PBEsol gives Mo substituting for Ta in Ba3MgTa2O9 in P-3m1 (1 in 6) a net spin moment of the cell of 1 μB. PBEsol gives the (100) surface of zinc oxide in Pbca, #61 (film 8.2 angstroms in thickness) a computed smallest direct gap of 1.207 eV. In experiments on bulk ZnO (P63mc), the band gap is 3.4 eV (298 K). PBEsol gives the (010) surface of MgZrNi2 in Amm2 (5.0 Å film) a surface energy of 1.82 J/m². PBEsol predicts that a neutral Sn interstitial in CsKZnSn in P21/m (32-atom cell, from the pure elements) has a defect formation energy of 0.71 eV.